{"compound": "CoFe", "space_group": "Pm-3m", "measured": "ordered moment = 2.9 μB (for Fe)", "method": "PBEsol", "electronic DOS in a window of about ±0.2 eV centered on the Fermi energy [states/eV per atom]": 0.753, "Fermi velocity averaged over the Fermi surface [10⁵ m/s]": 3.319, "spin polarization P close to the Fermi level [%]": -64.69, "polycrystalline shear modulus in the Voigt-Reuss-Hill approximation [GPa]": 99.13, "aggregate Young's modulus Y (VRH) [GPa]": 258.1, "largest on-site spin moment [Bohr magnetons]": 2.682}